First-principles data

At the r2SCAN+rVV10 level, the reaction Ti-O + NH3 → Ti-NH2 + H-O of one molecule with one Ti-O bond in SrTiO3 with an amorphous structure (at one 1.98 Å bond picked for a low transition state and for a low product, with the attacked Ti bonded to 5 O, and the leaving O to 3 Ti and 1 Sr at angles of 96°, 107° and 156° to the bond, before the molecule comes) (remark: a learned potential made the glass) shows a net atomic charge on the attacked Ti (Bader) of 2.22 e and a Bader charge q(O) of the leaving atom of -1.32 e.
According to PBEsol on rescaled r2SCAN geometries, I trapped at a vacancy of Ni in Ni3Al (Pm-3m) (I next to 11 Ni and 1 Al, one Al atom moved from its own site to a site of Ni) (remark: not checked against measurements; run without spin, though r2SCAN would give the crystal moments; the lowest interstitial has a host atom off its site, which may take a high barrier to reach; in the undisturbed crystal it would dissolve less, bind to vacancies much more strongly and perhaps move faster; the small cell strains the interstitial, raising its energy) has an interstitial I–vacancy binding energy without zero-point correction (positive = attractive) of 5.14 eV and an E_b(I–vacancy) for interstitial I (positive = bound, incl. r²SCAN ZPE) of 5.15 eV.
At the RPBE//rev-vdW-DF2 level, Co(iPr-dad)2 adsorbed on Si-terminated CoSi2(111) precovered with 6.1 Co per nm² (1.49 nm² cell, iPr-dad: 1,4-diisopropyl-1,4-diazabutadiene) (remark: the same calculation in rev-vdW-DF2 missed its lab check on clean surfaces) shows an adsorption energy (negative values indicate binding) of 0.19 eV.
According to PBEsol ΔSCF on r2SCAN+rVV10 geometries, an O atom (in C4H10O2Sb; bonded to C and Sb) of the adsorbed product of the step O-H* + Sb(OEt)3 → O-Sb(OEt)2* + EtOH on α-cristobalite SiO2(101) with 4.9 Q³ silanols/nm² (areal coverage of 0.61 per square nanometer) (remark: its lab check passed, but had no case like this; the product may have lower forms; less sure, as electrons probably drifted into a level that the hole pulls down) has a binding energy E_b of the oxygen 1s level with respect to the vacuum level of the surface without adsorbates (calibrated to one measured line) of 536.98 eV and a ΔE_B(O 1s) relative to the substrate line of -0.96 eV.
At the HSE06 (partly with r2SCAN force constants) + T-matrix level, Li(In) in ZnInGaO4 (R3m, No. 160) (ordered structure, -2 charge state) (remark: not checked against measurements; the defect's scattering is probably a little low; a charged defect's resonance can depend on the cell's size; the real, disordered material conducts heat much less well; rough, as an atom is too loosely held to be harmonic) shows a lowest phonon scattering resonance frequency (sharp or broad) from phase-shift analysis of 3.1 THz.
At the r2SCAN with a full core hole level, an O atom (neighbours In at 2.08 Å (which has 5 O), In at 2.15 Å (5 O), In at 2.24 Å (6 O)) in amorphous In-Ga oxide (In:Ga = 2:1) (defect-free, quenched sample 4, 1 eV broadening, energy scale calibrated to ZnO's measured peak) (remark: such values missed their lab check; a learned potential made the glass) shows a rising-edge energy at 0.25 Mb in the O K-edge absorption spectrum of 530.50 eV, a centre of gravity of the oxygen K-edge X-ray absorption spectrum over 528–548 eV of 537.84 eV, an O K-edge XAS peak position (1st of 3 peaks) of 532.0 eV, an O K-edge XAS peak position (peak 2 of 3) of 536.2 eV and an O K-edge XAS peak energy E_peak (3rd of 3) of 537.6 eV.
According to binary-encounter-Bethe (BEB) theory on G0W0 levels//ωB97X-D3(BJ), gaseous Hf(OMe)4(AsH3) (name: (arsine)tetramethoxohafnium) (remark: not checked against measurements) has a Maxwellian EII rate coefficient at kT_e = 2 eV of 7.6e-16 m³/s, a Maxwellian EII rate coefficient at kT_e = 3 eV of 6.2e-15 m³/s, a Maxwellian EII rate coefficient at kT_e = 5 eV of 4e-14 m³/s and a Maxwellian EII rate coefficient at kT_e = 10 eV of 2.1e-13 m³/s.
At the optB86b-vdW on r2SCAN geometries level, vacancy-mediated migration of Li in RuSi (Pm-3m, No. 221) (occupying the Ru lattice site, associated with a missing Ru atom) (remark: not checked against measurements) shows an impurity–vacancy binding energy (positive if attractive) of 0.10 eV.
At the r²SCAN level, V_In near the Al2O3/In0.5Ga0.5As(001) interface (As-terminated In0.5Ga0.5As) (2.3 Å into the In0.5Ga0.5As from interface 2, lower As-terminated (001) In0.5Ga0.5As surface against Al2O3, 4 As nearest neighbours) (remark: one site in one model; one charge is only metastable; the defect moves or rebonds away from this site; the same calculation in HSE06 missed its lab check) shows a (+1/0) charge transition level above the VBM of In0.5Ga0.5As of 0.60 eV and a (0/-1) charge transition level above the VBM of In0.5Ga0.5As of 0.67 eV.
According to RPBE on r2SCAN+rVV10 geometries, a RuAl(110)/FE-Hf0.5Zr0.5O2(001) (Pca2_1)/RuAl(110) junction at zero bias (short circuit) (8 cation planes thick, ordered alloy, CsCl-type RuAl strained to fit the film, abrupt single-domain model, polarization counted from cubic fluorite, with 1/2 F added for each outermost cation at its top interface, at the top electrode) (remark: the same calculation in r2SCAN+rVV10 missed its lab check; includes any change in the interface's bonding) has a switching-induced shift of the electron injection barrier (P away from minus toward the electrode) of -0.60 eV.
According to harmonic transition-state theory on RPBE//rev-vdW-DF2, SiCl4* → SiCl3* + Cl* on Si-terminated PtSi(011) (b < a < c) with 17.7 Pt nm⁻² preadsorbed (slab area 1.58 × 10⁻¹⁴ cm² per cell) (remark: the saddle is mainly another motion than the bond's breaking; may be too fast, as any rise to the separated fragments isn't counted; the reactant is unbound in this method, so this means little) has a decadic logarithm of the forward rate coefficient in s⁻¹ at 200 °C of 8.5, a decadic logarithm of the forward rate coefficient in s⁻¹ at 300 °C of 9.1 and a decadic logarithm of the forward rate coefficient in s⁻¹ at 400 °C of 9.6.
According to harmonic transition-state theory on r2SCAN+rVV10//rev-vdW-DF2, hydrogen transfer from adsorbed BHN(C(CH3)(NCH3))(CH3) to the Ru(10-11) surface leaving adsorbed BN(C(CH3)(NCH3))(CH3) (remark: the same calculation in rev-vdW-DF2 missed its lab check on barriers) has a decadic logarithm of the forward rate coefficient in s⁻¹ at 200 °C of 12.9, a decadic logarithm of the forward rate coefficient in s⁻¹ at 300 °C of 12.9, a decadic logarithm of the forward rate coefficient in s⁻¹ at 400 °C of 13.0 and a log10 of the reverse rate constant in s⁻¹ at 300 °C, per site at unit coverages of 7.3.